Calculated properties

At the DFT-PBEsol level, Co8NbS8 (space group Fm-3m) shows a density ρ of 5.64 g cm⁻³ and a D(E_F) of 1.06 per eV per atom.

At the DFT (r2SCAN) level, orthorhombic TiRe₂Co₃P₃ (titanium rhenium cobalt phosphide) (space group Amm2) shows a density ρ of 10.81 g cm⁻³, an E_compound − E_competing phases of 50 meV per atom, an atomization energy per atom of 5.48 eV/atom and a D(E_F) of 0.26 per eV per atom.

According to r²SCAN+U, rhombohedral calcium hexafluoroplatinate (space group R3̄) has a density ρ of 4.95 g cm⁻³ and an E_compound − E_competing phases of -96 meV per atom. Measurements on it find a density of 4.86 g/cm³ (LiSbF6 type, powder).

At the r²SCAN+U level, tetragonal CoI₆ (cobalt iodide) (space group I4₁/a) shows a density ρ of 1.73 g cm⁻³.

At the r²SCAN+D4 level, monoclinic S₃O₄Cl₆ (space group C2) shows a density ρ of 2.10 g cm⁻³ and an E_compound − E_competing phases of 193 meV per atom.

According to r²SCAN+D4, monoclinic (C₂NCl₃)₂(Cl₂) (space group C2/m) has a density ρ of 1.69 g cm⁻³ and an E_compound − E_competing phases of 283 meV per atom.

According to DFT (r2SCAN), hexagonal Na₃Sr₃FeAs₄ (sodium strontium iron arsenide) (space group P6₃mc) has a density ρ of 3.82 g cm⁻³, an E_compound − E_competing phases of 4 meV per atom and an atomization energy per atom of 3.18 eV/atom.

According to DFT (r2SCAN), monoclinic Ag₃SbCl₆ (space group C2/m) has a density ρ of 4.20 g cm⁻³, an E_compound − E_competing phases of 23 meV per atom and an atomization energy per atom of 2.67 eV/atom.

According to DFT (r2SCAN), Sr2HfO4 (space group Pbam) has a density ρ of 6.68 g cm⁻³ and an atomization energy per atom of 6.46 eV/atom.

At the r²SCAN+rVV10 level, Lu2OSe2 (space group P21/m) shows a density ρ of 8.22 g cm⁻³ and an atomization energy per atom of 6.21 eV/atom.

According to DFT (r2SCAN), orthorhombic Na₃GaP₂ (sodium gallium phosphide) (space group Ibam) has a density ρ of 2.46 g cm⁻³, an E_compound − E_competing phases of -2 meV per atom and an atomization energy per atom of 2.68 eV/atom.

According to DFT-PBE, tetragonal CeCo₂B₂N (space group I4/mmm) has a density ρ of 7.60 g cm⁻³, an E_compound − E_competing phases of 8 meV per atom, an atomization energy per atom of 6.13 eV/atom and a D(E_F) of 0.94 per eV per atom.

At the r²SCAN+rVV10 level, triclinic Zn₂(OH)₄·5H₂O (space group P1) shows a density ρ of 2.44 g cm⁻³, an E_compound − E_competing phases of 27 meV per atom and an atomization energy per atom of 3.60 eV/atom.

According to DFT (r2SCAN), hexagonal Hf-Be-Ga compound HfBeGa (space group P6₃/mmc) has a density ρ of 9.64 g cm⁻³, an E_compound − E_competing phases of -10 meV per atom, an atomization energy per atom of 4.81 eV/atom and a D(E_F) of 0.28 per eV per atom.

At the DFT (r2SCAN) level, Th3SnGe (space group Cmmm) shows a density ρ of 10.29 g cm⁻³, an E_compound − E_competing phases of 9 meV per atom, an atomization energy per atom of 5.66 eV/atom and a D(E_F) of 0.81 per eV per atom.

At the r²SCAN+D4 level, CH3PBr2 (space group Cm) shows a density ρ of 2.42 g cm⁻³ and an E_compound − E_competing phases of 51 meV per atom.